Calculated properties

r2SCAN+rVV10 predicts that Ti(NMe2)4 adsorbed on Ge(100)-(2×1), with one OH and one H on each dimer, and every OH on the same side of the row (coverage 0.78 per nm², reacted: split into TiC6H19N3O (with OH from the surface, unbound) and C2H6N (on Ge), 1 Ti-N bond opened) (remark: not checked against measurements; other products may be lower) has a reactive adsorption energy from the gas (negative if exothermic) of -1.49 eV.